Simulation summary

Formula	Space group	Theory	Zero-point shift of the gap, with r2SCAN's phonons [meV]	Shift of the gap at 300 K from the static crystal's, with r2SCAN's phonons [meV]	Change of the gap with temperature near 300 K, with r2SCAN's phonons [meV/K]
defect chalcopyrite ZnGa2Te4	-	r2SCAN's harmonic phonons, and in part a learned potential's expansion of a structure that it relaxed and DFT didn't	-51	-164	-0.480
chalcopyrite MgSiP2	I-42d	r2SCAN's harmonic phonons, and in part a learned potential's expansion of a structure that it relaxed and DFT didn't	-79	-139	-0.315